crystal & symmetry & system & theory & remark & result & lab value \\
\hline
Ge1 Sn1 Te3 & P-31m, no. 162 & neutral Sn monovacancy, 30-atom cell & HSE06 & - & DOS near EF (about ±0.4 eV) 0.272 states/eV per atom & - \\
Zn2SiO4 & I-42d & W substituting for Si, 1 in 4 & r2SCAN & - & unit-cell parameter a 7.046 Å; lattice parameter c 6.661 Å; mean dopant-site bond length (CN = 4) 1.911 Å; per-atom volume change ΔV/V0 4.394 % & - \\
Al2 Ni3(1 0 0) surface & Fdd2, no. 43 & 6.3 Å film & SOGGA & doubtful: it includes the strain energy of another functional's geometry & specific surface energy 2.2 J/m2 & - \\
β-zinc diphosphide & P21/c, no. 14 & - & LAK & doubtful: it includes the strain energy of another functional's geometry & formation energy -0.4 eV/atom & ZnP2 (phase not stated): formation enthalpy = -24.3 kcal/mol (298 K) \\
Al2 P1 Sb1(11-20) surface & R3m, no. 160 & 8.2 Å film & BEEF-vdW & doubtful: it includes the strain energy of another functional's geometry & specific surface energy 0.6 J/m2 & - \\
Fe4PdNi7 & P-1 & neutral Ni vacancy (site 1 of 4), 24-atom cell, from the pure elements & HSE06 & doubtful: it includes the strain energy of another functional's geometry & formation energy 1.6 eV & - \\
SiC (silicon carbide) & P3m1, no. 156 & Ni dopant on a Si site (site 5 of 5), 1 in 35 & PBEsol+DMFT & - & largest lasting magnetic moment of any d shell in the paramagnetic regime 0.387 μ_B; max. d-shell μ_inst 1.079 μ_B & - \\
Rb4AlIn3Bi4H4 & P3m1 & - & HSE06 & - & formation energy -0.3 eV/atom & - \\
Al4 C6 Hf1 Zr2(10-11) surface & R-3m, no. 166 & 8.6 Å film & PBEsol & - & specific surface energy 2.8 J/m2 & - \\
MgCdTe2 & Cm & (010) surface, 6.9 Å film & HSE06 & - & conduction band minimum below the vacuum level 3.2 eV & - \\
Mg1 Pb2 Se5 Sn2 & Imm2, no. 44 & neutral Se monovacancy (next to 4 Pb and 2 Sn), 30-atom cell, from the pure elements & r2SCAN & - & formation energy 2.2 eV & - \\
full-Heusler potassium cesium antimonide(1 1 0) surface & - & 9.1 Å film & HSE06 & - & conduction band minimum below the vacuum level 2.2 eV & CsK2Sb (cubic, Fm-3m): electron affinity = 1.1 eV (p-type) \\